Calculated properties

Task: estimate the HSE06 result for α′-Ga2S3 (Cc).
Answer: electron band mass 0.28 m0

Q: What does PBEsol give for tetragonal Cs2AgBr7 (I4/mmm)?
A: The electron band mass is 0.15 m0.